Calculated properties

Formula & Space group & System & Functional & Remark & Result \\
\hline
Zn$_6$Se$_5$Te & No. 8 & phosphorus replacing selenium ($\mathrm{P_{Se}}$) (site 3 of 5), 1 of 15 replaced & HSE06 & - & calculated widest gap near the Fermi level 1.817 eV; calculated gap between filled and empty levels 0.000 eV \\
Hf4ZrS4Se6 & - & Sb substituting for Se (site 4 of 6) in a sheet, 16.7% Sb & r2SCAN & - & lattice constant a 3.696 Å; lattice constant b 32.43 Å; height between the outermost atoms 3.712 Å; mean distance from the doped site to its 3 nearest neighbours 2.967 Å; change in area per atom -0.535 % \\
HfTi6Sn4 & R-3m & (10-11) surface, 4.8 Å film & HISS & - & calculated band gap 0.00 eV \\
MgLaPd2Ge2 & P-3m1 & - & SevenNet-l3i5 (machine-learned potential) & without LO-TO splitting & top optical phonon 223 cm-1 \\
ScAg$_2$ZnF$_7$ & No. 44 & indium replacing zinc ($\mathrm{In_{Zn}}$), 1 of 4 replaced & r2SCAN & doubtful: a missing or small moment may come from starting with too little spin, or none & substitution energy 0.42 eV \\
MgMnIn$_4$Se$_7$S & No. 8 & - & HSE06 & - & largest spin moment on one atom 4.453 μB \\
Mn5Si3-type Y$_5$Si$_3$ & - & beryllium replacing silicon ($\mathrm{Be_{Si}}$), 1 of 18 replaced & HSEsol & - & density of states within about 0.4 eV of the Fermi level 0.453 states/eV per atom \\
ZrTi5NbBi & Amm2 & - & r2SCAN+SOC & - & volume 18.8 Å³/atom \\
D019 Fe$_3$Ge & No. 194 & manganese replacing germanium ($\mathrm{Mn_{Ge}}$), 1 of 6 replaced & HISS & - & density of states within about 0.4 eV of the Fermi level 0.289 states/eV per atom; spin polarisation near the Fermi level -18.91 %; net spin moment of the cell 52.96 μB; largest spin moment on one atom 3.899 μB \\
RhPt2Cu5 & I4/mmm & neutral Cu-on-Pt antisite, 32-atom cell & GAM & - & density of states within about 0.4 eV of the Fermi level 0.776 states/eV per atom \\
CsVS$_3$ & - & (100) thin film, ca. 10 Å thick, in the ordered crystal's own setting, outermost S sites occupied by O & MS1 & - & ionization energy 3.81 eV \\
SrCuMnGe$_2$ & No. 119 & (100)-oriented surface, 6.3 Å thick film & HSE06 & - & work function 3.63 eV \\
AuBi$_2$Sb & No. 166 & (10$\bar{1}$0)-oriented surface, 6.2 Å thick film & LDA & - & work function 4.62 eV \\
MgPt$_2$In & - & (100) thin film, ~8 Å thick ({110} of the parent tetragonal lattice), outermost In replaced by Cd & MS-PBEl & - & density of states within about 0.2 eV of the Fermi level 0.408 states/eV per atom \\
CuInSn & No. 216 & - & PBEsol & without LO-TO splitting & top optical phonon 149 cm-1 \\
MgAg$_3$ & No. 194 & - & PET-OMat-S (machine-learned potential) & - & energy of formation -0.17 eV/atom \\